Simulation summary

crystal & space group & system & theory & remark & result \\
\hline
YNiAl3 & Pnma, no. 62 & r2SCAN-relaxed structure, b < a < c & r2SCAN + spin-orbit coupling & - & Sharvin conductance per unit area through the (001) plane 0.226 ×10¹⁵ S/m²; Sharvin conductance per unit area through the (100) plane 0.278 ×10¹⁵ S/m²; Sharvin conductance per unit area through the (010) plane 0.594 ×10¹⁵ S/m²; Sharvin conductance per unit area through the (110) plane 0.546 ×10¹⁵ S/m²; Sharvin conductance per unit area through the (101) plane 0.272 ×10¹⁵ S/m²; Sharvin conductance per unit area through the (011) plane 0.563 ×10¹⁵ S/m² \\
eta2-CuAl & - & - & TASK & not checked against measurements & Sharvin conductance per unit area through the (111) plane 0.621 ×10¹⁵ S/m²; orientation-averaged ballistic conductance per unit area 0.601 ×10¹⁵ S/m² \\
NbNiAs & Pnma, no. 62 & r2SCAN-relaxed structure, b < a < c & HSE06 & - & Sharvin conductance per unit area through the (111) plane 0.140 ×10¹⁵ S/m² \\
spinel CuCo2S4 & - & structure optimized with r2SCAN & LAK & - & Sharvin conductance per unit area through the (001) plane 0.367 ×10¹⁵ S/m²; Sharvin conductance per unit area through the (110) plane 0.368 ×10¹⁵ S/m²; Sharvin conductance per unit area through the (111) plane 0.369 ×10¹⁵ S/m² \\